crystal	symmetry	case	method	remark	result
MgZnSe2	Pmn21	(100) surface, t_film = 8.2 Å	LDA	doubtful: it includes the strain energy of another functional's geometry	surface energy γ 0.52 J/m^2
Heusler LiNi2Ge	-	-	HSE06	-	DOS near EF (about ±0.4 eV) 0.452 states/eV per atom
Pt4Se3S	P-1	-	PBEsol	-	V/N 18.8 Å³/atom
Y4PdNi	C2/c	(001) surface, t_film = 7.7 Å	HSE06	-	DOS near EF (about ±0.2 eV) 0.865 states/eV per atom
Sc4As2PS	Imma	-	r²SCAN	-	crystal density 4.205 g/cm^3; average nearest-neighbor distance 2.683 Å; a 7.600 Å; lattice constant b 10.74 Å; unit cell dimension c 7.599 Å; average bond length from As to its 6 closest atoms 2.687 Å
MoRuGe4	P21/m	(010) surface, t_film = 7.0 Å	PET-OMAD-S (machine-learned potential)	-	surface energy γ 1.57 J/m^2
Ge3Zr2TiO9	P3	B substituting for Ge (site 2 of 3), 1 in 9	PBEsol	-	net spin magnetization integrated over the cell 1 μ_B; maximum spin magnetic moment on a single atom 0.192 μ_B
NbV5	P-3m1	-	PBEsol	without LO-TO splitting	highest optical phonon frequency at Γ 273 1/cm